Task: estimate the r2SCAN+rVV10 result for BaCuPuTe$_3$ in Cmcm.
Answer: electron DOS mass m$_{de}$ 6.7 mₑ, effective conduction band density of states (300 K) 4.4e+20 cm^-3, energy separation to the next conduction band of the same spin 0.00 eV, hole effective mass m$_h$* 0.77 mₑ, m*$_{DOS}$,h 1.4 mₑ and 300 K effective density of valence-band states N$_V$ 4e+19 cm^-3